Computed values

* KInO [C2/m]: DFT-HSE06 calculated band gap 0.9 eV